compound	system	functional	remark	result
an As vacancy near the interface of HfO2 on Ga-terminated GaAs(001)	4.7 Å into the GaAs from interface 1, the upper cation-terminated (001) face of GaAs against HfO2, at a site bonded to 4 Ga	HSE06	one site in one model; a metastable level; not converged with the cell's size; this method missed its lab check; includes rebonding	Franck–Condon (vertical) charge transition level, 0 → -1, above the GaAs valence band edge 1.17 eV; lattice relaxation energy following the vertical 0 → -1 transition 0.49 eV; Franck–Condon (vertical) charge transition level, -1 → 0, above the GaAs valence band edge 0.22 eV; lattice relaxation energy following the vertical -1 → 0 transition 0.46 eV; mass-weighted displacement ΔQ between charge states 0 and -1 7.8 amu^½ Å
an As vacancy near the interface of Al2O3 on Ga-terminated GaAs(001)	7.6 Å into the GaAs from interface 1, the upper cation-terminated (001) face of GaAs against Al2O3, at a site bonded to 4 Ga	HSE06	one site in one model; one charge is only metastable; the defect moves or rebonds away from this site; not converged with the cell's size; this method missed its lab check; includes rebonding	Franck–Condon (vertical) charge transition level, -1 → -2, above the GaAs valence band edge 1.72 eV; lattice relaxation energy following the vertical -1 → -2 transition 0.46 eV; Franck–Condon (vertical) charge transition level, -2 → -1, above the GaAs valence band edge 0.51 eV; lattice relaxation energy following the vertical -2 → -1 transition 0.75 eV; mass-weighted displacement ΔQ between charge states -1 and -2 15.9 amu^½ Å